Simulation summary

crystal, space group, system, functional, remark, result, expt.
tetragonal Ta4N5 (001), "I4/m, tetragonal", 8.5 Å thick layer, DFT (PBE), -, DOS near EF (about ±0.2 eV) 0.359 states/eV per atom, -
gamma-CuI, F-43m, -, PBEsol0, "doubtful: the pseudopotential, basis or grid may have caused an error", theoretical Eg 2.76 eV, "band gap = 2.95 eV (sphalerite, 298 K, direct)"